crystal; symmetry; system; theory; result
AgYSe2; #19; -; DFT (r2SCAN); ΔH_f -1.43 eV/atom
Sr3Ca2PtCd2; Fmmm; -; DFT (r2SCAN); magnetization M 0.00 μB per atom
CsRbTe; Pnma; -; DFT (r2SCAN); mean atomic volume 50.6 A^3/atom
CsAgMgI4; #23; -; r²SCAN+rVV10; ΔH_f -1.10 eV/atom
LiHCl2; #113; -; r²SCAN+rVV10; magnetization M 0.00 μB per atom
Os6GaB3; #187; non-spin-polarized; DFT (r2SCAN); "mass density 17.43 g/cc; cohesive energy of the solid 7.14 eV/atom; density of states at the Fermi level 0.30 per eV per atom"
Sr2TiReO6; I4/m; -; DFT (r2SCAN); "mass density 6.87 g/cc; cohesive energy of the solid 6.18 eV/atom; density of states at the Fermi level 0.084 per eV per atom"
CePt2Si2; #129; -; DFT-PBE; "mass density 10.92 g/cc; signed distance to the hull of all other phases (positive above) -88 meV per atom; cohesive energy of the solid 6.00 eV/atom; density of states at the Fermi level 0.76 per eV per atom"